Simulation summary

| Crystal | Space group | Case | Theory | Remark | Result |
|---|---|---|---|---|---|
| V₂TiMoSi₄ | Pmm2 | - | DFT-PBEsol | - | length of lattice vector a 2.897 angstrom; b lattice parameter 7.849 angstrom; length of lattice vector c 4.808 angstrom; crystal density 5.438 g/cc; mean nearest-neighbor separation 2.541 angstrom |
| Sc₂GeSe₄ | C2/m | - | DFT-HSE06 | - | calculated minimum direct energy gap 1.557 eV |
| ScPdAs | F-43m | on the lattice of ScPdSb | WC | - | calculated band gap 0.00 eV |
| chalcopyrite GaAlP₂ | - | - | DFT-r2SCAN | - | heat of formation -0.63 eV per atom |
| MgMnNi₂C | P4/mmm | - | PET-OMat-S (machine-learned potential) | not the ground state | volume 11.2 Å³/atom |
| calcium thioaluminate (CaAl₂S₄) | P4̄2m | - | MACE-MPA-0 (machine-learned potential) | - | heat of formation -1.30 eV per atom |
| Cu₃Au₃As₂ | Fmmm | - | DFT-r2SCAN | - | effective mass of electrons 0.13 m₀ |
| zinc silicon nitride (ZnSiN₂) | I4̄2d | - | DFT-PBEsol | - | reciprocal of the direction-averaged inverse hole effective mass 1.183 m₀; GH 120.3 GPa; Young's modulus (Voigt–Reuss–Hill average) 303.4 GPa; stiffness matrix element C11 314.4 GPa; stiffness matrix element C12 148.8 GPa |
| Ga3AlP3As | Pmm2 | - | DFT (LDA) | - | heat of formation -0.44 eV per atom |
| KAgF₆ | R3̄m | - | DFT-PBEsol | - | reciprocal of the direction-averaged inverse hole effective mass 4.095 m₀; GH 6.74 GPa; Young's modulus (Voigt–Reuss–Hill average) 17.92 GPa; stiffness matrix element C11 27.45 GPa; stiffness matrix element C12 13.89 GPa |
| VWCN | Pm | - | MACE-MPA-0 (machine-learned potential) | - | compression modulus 367 GPa |
| Pd₃Cd | R3̄m | - | HSE12 | - | electronic density of states near the Fermi level (within about 0.4 eV) 0.540 states/eV per atom |
| Sc2ZrGa | P4/mmm | - | HSEsol | - | elastic-constant Debye temperature TD 400.7 K |
| LiNbO3-type ZnGeO3 | R3c | +1.8% shear strain between [1-100] and [11-20] | HSE06+BSE | - | real part of the complex refractive index at 589 nm with excitonic effects 2.078 |
| LuIn2Al | P4/mmm | - | PET-OMAD-S (machine-learned potential) | - | stiffness matrix element C44 39.45 GPa; νH 0.318; polycrystalline longitudinal sound velocity 3.674 km/s; isotropic aggregate VS 1.897 km/s; elastic-constant Debye temperature TD 227.2 K |
| Sc₂RuIr | Fm3̄m | in the Sc₂RuCo lattice | DFT-r2SCAN | - | mean nearest-neighbor separation 2.732 angstrom; avg. NN distance at the Ir site (8 neighbors) 2.732 angstrom |